Computed values

We ran r²SCAN+rVV10 on a freestanding (111)-oriented monoclinic HfO2 (P21/c) thin film with a thickness of 6 cation layers (2 Hf of the second cation layer replaced by Al, with 1 O vacancy, per 49 Å² cell, no adsorbates) (remark: this method missed its lab check) and found that its dopant site energy relative to the mid-film position (negative = more stable) is -0.484 eV per Al.